Calculated properties

According to PBEsol+DMFT, monoclinic FeVTa$_4$ (space group C2/m) has a maximum long-time d-shell magnetic moment in the paramagnetic phase of 0.333 μ_B, an instantaneous d-shell moment (maximum over sites) of 1.831 μ_B and a quasiparticle mass renormalization of 1.218.

At the PBEsol level, orthorhombic Nb$_6$SrO$_{16}$ (space group Amm2) shows a reciprocal of the direction-averaged inverse hole effective mass of 2.570 mₑ.

At the r2SCAN+rVV10 level, cubic PtFeTaTi (space group F$\bar{4}$3m) (in the unit cell of TiTaFeCo) shows a density of states within about 0.2 eV of the Fermi energy of 0.993 states/eV per atom, a ⟨v$_F$⟩ of 3.357 10⁵ m/s, a spin polarisation near the Fermi level of 2.02 % and a maximum atom-resolved spin moment of 1.910 μ_B.

According to rev-vdW-DF2, trigonal SnNbS$_2$Se$_2$ (space group P$\bar{3}$m1) has a ΔH$_f$ of -0.66 eV per atom.

At the MACE-MPA-0 (machine-learned potential) level, TaCoIr (space group Cmmm) shows a ΔE vs. Pmmm order of -59.02 meV atom⁻¹.

According to BEEF-vdW, rhombohedral LuY$_7$C$_3$N (space group R3m) has an average volume per atom of 22.1 Å³ per atom.

According to r2SCAN, A15 V$_3$Ge (space group Pm$\bar{3}$n) (uniaxially strained by -1.5% along [110]) has a crystallographic density D$_x$ of 7.075 g/cm3, an average nearest-neighbour interatomic distance of 2.422 Å, a min. Ge–1NN distance of 2.636 Å, a distance from Ge to its farthest first-shell neighbor of 2.652 Å and a mean lateral strain ε$_{lat}$ of 0.566 %.

According to HSE06, trigonal VHfS$_3$Te (space group P3m1) (remark: doubtful: it includes the strain energy of another functional's geometry) has a ΔH$_f$ of -1.28 eV per atom.

According to PBEsol, orthorhombic CdZnCa$_2$Ba$_2$ (space group Amm2) has a lattice parameter a of 4.574 Å, a lattice parameter b of 4.341 Å, a length of lattice vector c of 23.12 Å, a crystallographic density D$_x$ of 3.852 g/cm3 and an average nearest-neighbour interatomic distance of 3.135 Å.

At the PBEsol level, rhombohedral AgRuF$_6$ (space group R$\bar{3}$) (+2.4% strain along [0001], no Poisson relaxation) shows a maximum atom-resolved spin moment of 1.984 μ_B, a strain energy per atom of -0.169 meV atom⁻¹ and a σ (uniaxial, tension positive) of 0.634 GPa.

At the PBEsol+DMFT level, tetragonal CoWZrSi$_2$ (space group I$\bar{4}$m2) (+3% biaxial strain parallel to (001)) shows a maximum long-time d-shell magnetic moment in the paramagnetic phase of 0.451 μ_B, an instantaneous d-shell moment (maximum over sites) of 1.471 μ_B and a quasiparticle mass renormalization of 1.350.

At the MACE-MPA-0 (machine-learned potential) level, Ag2TaNbO6 (space group R3) shows a lowest zone-center optical phonon frequency (negative if imaginary) of 60.54 cm-1.

At the BEEF-vdW level, tetragonal AuUSb$_2$ (space group P4/nmm) (remark: not the ground state) shows an average volume per atom of 24.7 Å³ per atom.

According to LAK, trigonal CrNaCs$_2$I$_6$ (space group P$\bar{3}$m1) has a maximum atom-resolved spin moment of 3.195 μ_B.

According to HSE06, rhombohedral Ni$_2$CoRuSi$_8$ (space group R$\bar{3}$m) (uniaxially strained by -2% along [1$\bar{1}$00]) has a computed bandgap energy of 0.00 eV.

At the PBEsol level, SrCaSnGeSe4 (space group P1) (remark: doubtful: it relaxed to a cell whose proportions differ from the given one's by over 8%) shows an average volume per atom of 26.8 Å³ per atom.